First-principles data

compound  space group  case  method  theoretical VBM–CBM gap [eV]
Fr<sub>2</sub>SnI<sub>4</sub>  -  (100) thin film, roughly 12 angstroms thick, using the ordered phase's crystallographic axes, outermost iodine atoms replaced by chlorine  SCAN+rVV10  1.70
rhombohedral Fe<sub>2</sub>Co<sub>2</sub>Al(0001) surface  R-3m  d<sub>slab</sub> = 12.3 Å  r2SCAN meta-GGA  0.00
monoclinic Cd<sub>2</sub>Si<sub>2</sub>PAs<sub>3</sub>  C2  -  r²SCAN0  2.58
rhombohedral Zr<sub>3</sub>S<sub>5</sub>Te  R3  -  CAM-B3LYP  3.97